Computed values

Task: estimate the r2SCAN meta-GGA result for GaAlP2 (Cm).
Answer: formation energy from the elements -0.5 eV per atom

Q: What does r2SCAN+rVV10 give for CsZnInAs2(310) (C2/m)?
A: The surface formation energy is 0.4 J/m^2.

When MgSiP2 (I-42d) is measured, the density is 2.29 g/cm³ (chalcopyrite, from lattice constants).
Q: What does r2SCAN meta-GGA give for chalcopyrite MgSiP2?
A: The mass density is 2.28 g/cm^3, the energy above the convex hull of competing phases is -76 meV per atom and the energy of cohesion is 3.82 eV per atom.

Task: estimate the an optimally tuned hybrid (PBE-based) result for Ca7Si16O39 (R3).
Answer: theoretical E_g^dir − E_g (optimally tuned hybrid) 0.00 eV, optimally tuned α_SR 26.9 % and ⟨r²⟩ − ⟨r⟩² of the Wannier function used for tuning 1.90 Å²

Task: estimate the Boltzmann equation in PET-MAD, on a structure that the potential relaxed and DFT didn't result for KBaMg2GeBi (Pmma) (temperature: 300).
Answer: average phonon thermal conductivity at 300 K from Boltzmann transport with an ML potential 1.86 W/(m·K), MLIP-BTE lattice thermal conductivity κ_L in the best-conducting direction at 300 K 2.34 W/(m·K), MLIP-BTE phonon thermal conductivity at 300 K, minimised over all directions 1.15 W/(m·K), ratio of maximum to minimum directional lattice thermal conductivity at 300 K from the Boltzmann transport equation with a machine learning interatomic potential 2.04, mean phonon thermal conductivity κ_ph at 300 K for isotopically pure material (Boltzmann transport, machine-learned force field) 1.89 W/(m·K) and average fractional linewidth Γ/ω at T = 300 K from the phonon BTE with an ML potential 1.77 %

Task: estimate the r2SCAN meta-GGA result for Ca3ZnO (Pm-3m).
Answer: B_0 52 GPa

Q: What does HSE06 hybrid DFT give for SbAsSe3 (C2)?
A: The theoretical minimum direct band gap is 1.63 eV and the theoretical fundamental gap including spin–orbit effects is 1.14 eV.

Q: What does r2SCAN meta-GGA give for BaSr3W4O4N8(011) (P1) (remark: may be polar)?
A: The surface formation energy is 2.0 J/m^2.

Q: What does r2SCAN+U give for Ag2NiGeO4 (P2/m)?
A: The maximum local magnetic moment is 1.68 μ_B, the μ_0M is 0.00 T and the ferromagnetic stabilization energy relative to the lowest competing magnetic order is -6 meV per magnetic atom.

Q: What does r2SCAN+rVV10 give for Zr2Co2SnTe (R3m)?
A: The B_0 is 143 GPa.

Q: What does DD-r2SCANH with spin-orbit coupling give for Mg3W3Si4O10S6F2 (Cm)?
A: The theoretical energy gap is 2.6 eV.

Q: What does r2SCAN meta-GGA give for BaPdO3 (P63cm) (temperature: 300)?
A: The relative weight of four-phonon processes in the scattering of heat-conducting phonons at 300 K (r2SCAN Boltzmann transport) is 5.6 % and the phonon mean free path at which the normalized cumulative κ_L reaches 0.5 (BTE with r2SCAN, T = 300 K) is 20.9 nm.

Q: What does r2SCAN, from the Fermi surface give for HoCoSi (Pnma)?
A: The mean intraband plasma frequency is 2.23 eV.

Q: What does r2SCAN meta-GGA give for NaTaS2 (P-6m2)?
A: The volume per atom is 18 Å³ per atom.

Q: What does r2SCAN+rVV10 give for 3R-NbS2(0001)?
A: The surface formation energy is 0.2 J/m^2.

Experimentally, TiO2 (Pbca) has a size of the birefringence of 0.117 (brookite, single crystal, at 589 nm, natural mineral, gamma minus alpha) and a refractive index of 2.7 (brookite).
Q: What does r2SCANh, of the electrons alone, at long wavelengths give for orthorhombic I TiO2?
A: The linear birefringence is 0.072 and the index of refraction (n) is 2.569.

Q: What does AMSET without the carriers' screening of phonons (r2SCAN's bands fitted to HSE06's, with spin-orbit coupling) give for Ca2Sn (Pnma) (temperature: 600, bands: hse06, carriers: electrons, doping: 19)?
A: The μ_n at 600 K from AMSET is 52 cm²/(V s), the electron drift mobility along the second-best axis at T = 600 K from AMSET is 45 cm²/(V s), the ratio of POP to total scattering rate for electrons in the pristine crystal at T = 600 K is 93 %, the 1/τ_POP (electrons, pure crystal, 600 K) is 85.5 per ps, the AMSET carrier mobility at an n-type doping level of 10¹⁹ cm⁻³ and T = 600 K is 48 cm²/(V s) and the AMSET n-type conductivity at 600 K for n = 10¹⁹ cm⁻³ is 77 S/cm.

Task: estimate the r2SCAN meta-GGA result for the (210) surface of IrO2 (P42/mnm).
Answer: workfunction 5.7 eV

Task: estimate the r2SCAN meta-GGA result for Mg2GeTa2O9(11-20) (R3c).
Answer: ionization energy 7.5 eV

Task: estimate the r2SCAN meta-GGA result for Ni2Be2Si (P3m1).
Answer: net magnetization 0.0 Bohr magnetons per atom

Q: What does r2SCAN meta-GGA give for Cr3CN2 (P-62m)?
A: The formation energy from the elements is -0.4 eV per atom.

Task: estimate the r2SCAN meta-GGA result for Y2GaRuO6 (P21/c).
Answer: formation energy from the elements -2.7 eV per atom

Task: estimate the r2SCAN meta-GGA result for Sc4AlO3 (P63/mmc).
Answer: net magnetization 0.0 Bohr magnetons per atom

Q: What does r2SCAN+rVV10 give for NaNbS2 (P63/mmc)?
A: The formation energy from the elements is -1.4 eV per atom.

Q: What does r2SCAN+rVV10 give for AgVO3(11-20) (R3c)?
A: The surface formation energy is 0.9 J/m^2.

Q: What does Boltzmann equation in PET-MAD, on a structure that the potential relaxed and DFT didn't give for BaLaSbTe (P4/mmm) (temperature: 300)?
A: The off-diagonal share of the lattice thermal conductivity at 300 K in an MLIP-based BTE calculation is 2.66 %, the relative contribution of four-phonon processes to the scattering of heat-carrying modes at 300 K, from the Boltzmann transport equation with a machine-learned potential is 23.4 %, the κ-weighted median phonon MFP (MLIP, BTE, 300 K) is 23.2 nm, the phonon thermal conductivity along a at 300 K from the BTE with MLIP force constants is 5.29 W/(m·K), the MLIP-based phonon thermal conductivity in the b direction at 300 K from Boltzmann transport theory is 5.29 W/(m·K) and the lattice contribution to the c-axis thermal conductivity at 300 K from Boltzmann transport theory with a machine learning potential (MLP) is 3.73 W/(m·K).

Q: What does r2SCAN meta-GGA give for GaSiCN (P3m1)?
A: The B_0 is 213 GPa.

Task: estimate the the Boltzmann equation for a metal (on r2SCAN's electron-phonon coupling, with PBEsol's spin-orbit correction) result for Ti2AuN MAX phase.
Answer: electronic mean free path ℓ at T = 300 K from r²SCAN, with any spin–orbit coupling correction included 6.7 nm, phonon-limited electrical resistivity at 300 K 35.37 μΩ cm, electrical resistivity of a square nanowire 8 nm wide at 300 K (r2SCAN, with any SOC correction) 42.5 μΩ cm, τ_Drude (300 K, r2SCAN, SOC-corrected where applicable) 16.4 fs, ratio of worst-direction to best-direction resistivity in r2SCAN, after any SOC correction 2.32 and minimum over directions of the phonon-limited resistivity ρ at 300 K (r2SCAN, with SOC correction if any) 28.66 μΩ cm

Task: estimate the r2SCAN meta-GGA result for AlSnAsO6 (P312).
Answer: volume per atom 10 Å³ per atom

Q: What does r2SCAN meta-GGA give for Ac3RhO7 (Cmcm)?
A: The formation energy from the elements is -2.8 eV per atom.

Task: estimate the r2SCAN meta-GGA result for vaterite-type TmBO3(010) (C2/c).
Answer: surface formation energy 1.0 J/m^2

Q: What does r2SCAN+rVV10 give for DySi3O (R-3m)?
A: The volume per atom is 18 Å³ per atom.